Computed values

Within HSE06 ΔSCF on r2SCAN+rVV10 geometries, a surface Al atom (bonded to 4 O and F, and to N of the adsorbate; 1.7 Å below the adsorbate-free surface's top heavy atom) beside intact adsorbed aniline on amorphous Al2O3 surface at a coverage of 7.2 F atoms per nm² (surface coverage 0.90 nm⁻²) (remark: its lab check passed, but had no case like this; one small patch, and a learned potential made the glass; the surface is metastable, as it has a lower form; a bond of the surface opens) is found to have a ΔEB(Al 2p3/2) relative to the substrate line of 0.31 eV.
A surface Al atom (bonded to 6 Ni and 2 Al, and to F of the adsorbate; 0.3 Å above the adsorbate-free surface's top heavy atom) beside reacted hexafluorobutadiene (split into 2 × F (on Al) and C4F4 (on Al and Ni)) on bare NiAl(110) (coverage 1.08 per nm²) was studied in RPBE ΔSCF on r2SCAN+rVV10 geometries (remark: its lab check passed, but had no case like this; other products may be lower), where its ΔEB(Al 2p3/2) relative to the substrate line equals 0.18 eV.